Calculated properties

| Compound | Space group | Theory | Migration barrier for Na by vacancies [eV] |
|---|---|---|---|
| Na$_{3}$O(NO$_{2}$) | No. 113 | r2SCAN (on a learned potential's structures, which DFT didn't relax again where its forces were small, with any size correction from that potential's own relaxations) | 0.43 |